Calculated properties

formula	space group	functional	remark	magnetization M [μ_B/atom]
orthorhombic copper tetracyanonickelate	#65	r²SCAN	-	0.00
tetragonal LiNi$_2$FeO$_4$	#139	r²SCAN+U	-	0.00
tetragonal BaRh$_2$Bi$_2$	#139	r²SCAN+rVV10	the magnetic order is undecided	0.18
double perovskite Ba$_2$LuSbO$_6$	-	HSE06	-	0.00